Calculated properties

Formula & Space group & System & Theory & Calculated band gap [eV] \\
\hline
Zn$_2$PdHf (110) & No. 216 & 6.7 Å film & MS-PBEl & 0.00 \\
Fe$_3$Zr$_2$Si (10$\bar{1}$0) & No. 194 & 4.3 Å film & HSE06 & 0.00 \\
Ca2Cu2Ga & - & (100) film, about 8 Å thick, with Cd for the outermost Ca & r²SCAN & 0.00 \\
Sc5CN4 & I4/m & (100) surface, 10.7 Å film & PBEsol & 0.00 \\
RhSnTe & P21/c & (001) surface, 12.0 Å film & r²SCAN+rVV10 & 0.00 \\
Zn$_2$RuSc$_2$ (110) & No. 139 & 6.8 Å film & HSE06 & 0.00 \\
HfCu2 & P6/mmm & (10-11) surface, 15.6 Å film & HSEsol & 0.00 \\
ZrHfN & No. 10 & - & LDA & 0.00 \\